A (11-20) slab of rhombohedral Cs2O (space group No. 166) (8.5 Å thick layer) was studied in HSE06@PBE, where its calculated energy gap equals 1.86 eV. Experiment gives Cs2O (R-3m) a band gap of 2.0 eV (n-type).
The (110) surface of zinc-blende GaAs (space group F-43m) (16.1 Å film) was studied in SCAN (remark: doubtful: it includes the strain energy of another functional's geometry), where its surface formation energy equals 0.73 J/m^2. As measured, it has a surface energy of 0.76 J/m² (single crystal, (110) face, double cantilever beam).
CsKSnCl6 (space group F-43m) was studied in PET-OMAD-S (machine-learned potential), where its atomic volume equals 29.2 Å3/atom.
Within r2SCAN meta-GGA, triclinic ZnMgCdO3 (space group No. 1) is found to have an atomic volume of 13.2 Å3/atom.
The (100) surface of GeSc2SeTe3 (space group Imm2) (11.6 Å film) was studied in r2SCAN meta-GGA (remark: doubtful: it includes the strain energy of another functional's geometry), where its surface formation energy equals 0.12 J/m^2.
A two-dimensional structure of GaInO2 was studied in PW91, where its density of states within about 0.4 eV of the Fermi energy equals 0.119 states/eV per atom.
A film, in (11-20) orientation, of NiCrTe2 (~8 Å thick, outermost Te replaced by Se) was studied in DFT (PBE), where its average nearest-neighbor distance equals 2.513 angstrom, its out-of-plane distance between the outermost atoms equals 5.930 angstrom and its shortest interatomic distance between a substituted site and the remainder of the film equals 2.424 angstrom.
Within r²SCAN+rVV10, monoclinic PtIrGeSi (space group No. 6) is found to have a density of states within about 0.4 eV of the Fermi energy of 0.169 states/eV per atom.